Eu2O2S (P-3m1), (11-20) surface, 5.8 Å film; PBEsol; vacuum work function 4.02 eV
LaSc$_2$Ni (P4/mmm), cobalt substitutional on nickel, 1 of 8 replaced; r2SCAN+rVV10; substitution energy 0.45 eV
tetragonal YC2 (I4/mmm), N substituting for C, 1 in 16; r2SCAN; lattice parameter a 3.666 Å; lattice parameter c 6.165 Å; average distance from the dopant site to its nearest neighbor 1.298 Å; relative change in mean atomic volume -0.830 %
RhPd$_4$Cu$_5$ (P4/mmm), neutral vacant copper site (site 2 of 3), 40-atom cell, μ$_i$ = μ$_i$(pure element); MACE-MPA-0 (machine-learned potential); defect formation energy 1.14 eV
In$_3$AsS$_2$ (Immm); r2SCAN; V/N 22.5 Å³ per atom
Sc$_2$Mn$_3$Ge (P6$_3$/mmc), (10$\bar{1}$0) slab, film thickness 8.5 Å; MACE-MPA-0 (machine-learned potential); surface energy σ 1.53 J/m^2
La$_3$BiSe$_2$ (P$\bar{3}$m1), (10$\bar{1}$0) slab, film thickness 11.4 Å; r2SCAN; DOS near E$_F$ (about ±0.2 eV) 0.589 states/eV per atom
Co$_5$Pd$_3$ (Amm2); r2SCAN; DOS near E$_F$ (about ±0.4 eV) 0.771 states/eV per atom; spin polarization ratio near the Fermi energy -67.35 %; largest atomic spin magnetic moment 2.097 μB; enthalpy of mixing ΔH$_{mix}$ with respect to pure P63/mmc cobalt and P63/mmc palladium 11.57 meV per atom
AgGa2AsSe2 (I-4m2), (100) surface, 8.0 Å film; r2SCAN; vacuum work function 4.55 eV
Ti2Ru3Ga (P-3m1); MACE-MPA-0 (machine-learned potential) (remark: without LO-TO splitting); highest phonon wavenumber at q = 0 (without LO–TO splitting) 280 cm-1
Ti$_2$CuAl (P3m1), neutral vacant titanium site (site 4 of 4), 32-atom cell, μ$_i$ = μ$_i$(pure element); r2SCAN; defect formation energy 1.23 eV
WO$_3$ (tungsten trioxide) (P$\bar{4}$2$_1$m), palladium substitutional on tungsten, 1 of 8 replaced; r2SCAN; lattice parameter a 7.532 Å; lattice parameter c 3.928 Å; mean dopant–neighbour distance over the 6 closest atoms 1.928 Å; relative change in mean atomic volume -0.118 %
ZrSnSe$_4$ (P2$_1$/m), bismuth substitutional on tin, 1 of 6 replaced; r2SCAN+D3(BJ); lattice parameter a 9.049 Å; cell length b 3.820 Å; lattice parameter c 9.126 Å; mean dopant–neighbour distance over the 6 closest atoms 2.858 Å; relative change in mean atomic volume 0.246 %
MgTiTa2O8 (C2), neutral Ta vacancy (8-fold site), 48-atom cell; r2SCAN (remark: doubtful: two programs disagree under PBEsol); theoretical widest band gap in the vicinity of the Fermi level 2.373 eV; theoretical gap between the highest occupied and lowest unoccupied levels 0.254 eV
Li5Tl2 (R-3m), Cd substituting for Tl, 1 in 8; LDA (remark: doubtful: it includes the strain energy of another functional's geometry); substitution energy 0.33 eV
BaSrTe2 (P4/mmm); r2SCAN; lattice parameter a 4.880 Å; lattice parameter c 6.900 Å